Calculated properties

| Crystal | Space group | Case | experiment | Functional | Result |
|---|---|---|---|---|---|
| (100)-oriented R-Nb$_{2}$O$_{5}$ surface | - | film thickness 6.4 Å | Nb2O5 (phase not stated): electron affinity = 4.33 eV | DFT (LDA) | electron affinity (EA) 4.17 eV |
| cubic Laves phase NaAu$_{2}$ | - | neutral Na vacancy, supercell size: 24 atoms | - | DFT (LDA) | N(E) within ~0.4 eV of E$_{F}$ 0.246 states/eV per atom |
| sulvanite-type TaCu$_{3}$Se$_{4}$ | No. 215 | neutral Cu-on-Ta antisite defect, vs. pure elements, 32 atoms/cell | - | PET-OMat-S (machine-learned potential) | defect formation energy 4.08 eV |
| (010)-oriented K$_{5}$RbCl$_{6}$ surface | No. 12 | film thickness 6.7 Å | - | DFT (PBEsol) | ⟨d$_{NN}$⟩ 3.088 Å; extent of the slab's atomic coordinates along the surface normal 4.445 Å; smallest interatomic separation 3.069 Å |